First-principles data

Task: estimate the PET-OMAD-S (machine-learned potential) result for Pt4GeSi3 (space group Pm) (+0.5% biaxial strain in the (001) plane).
Answer: energy relative to the unstrained cell 0.612 meV/atom and mean in-plane stress, positive in tension 1.281 GPa